Simulation summary

Crystal  Case  Functional  Remark  Result
In-Ga-Zn oxide (amorphous, 1:3:6 metal atomic ratio)  Ga atom (bonded to 4 O at 1.80 to 1.93 Å), pristine, quenched model 6  HSE06 on r²SCAN geometries  such values missed their lab check; a learned potential made the glass  ⁷¹Ga QCC (C_Q) -22.2 MHz
a-InGaO (In:Ga = 1:2)  Ga atom (bonded to 6 O at 1.89 to 2.08 Å), pristine, quenched model 8  DFT (r2SCAN)  such values missed their lab check; a learned potential made the glass; the sign means little, as η is near 1  ⁷¹Ga QCC (C_Q) 9.9 MHz; electric-field-gradient (EFG) asymmetry η 0.97
a-InGaO (In:Ga = 1:1)  Ga atom (neighbours O at 1.84, 1.88 and 1.92 Å; H at 1.55 Å; nearest metal In at 3.02 Å; 1.55 Å from the defect) at interstitial H (charge -1; as H on metal; nearest metals Ga at 1.5 Å, In at 2.3 Å, Ga at 3.2 Å, In at 3.3 Å and Ga at 3.3 Å)  DFT (r2SCAN)  such values missed their lab check; a learned potential made the glass; usually not the lowest form at this charge  ⁷¹Ga QCC (C_Q) -29.4 MHz; electric-field-gradient (EFG) asymmetry η 0.58
a-InGaO (In:Ga = 1:5)  Ga atom (bonded to 4 O; 2.64 Å from the defect) at an O vacancy holding one H (charge -1; as H on metal; the missing O was bonded to 3 Ga; nearest metals Ga at 1.8 Å, Ga at 1.8 Å, Ga at 2.0 Å, Ga at 3.3 Å and Ga at 3.6 Å)  LAK on r²SCAN geometries  such values missed their lab check; a learned potential made the glass; metals trap two of the electrons, and in HSE06 such forms are almost never as stable as charge +1  ⁷¹Ga QCC (C_Q) 11.7 MHz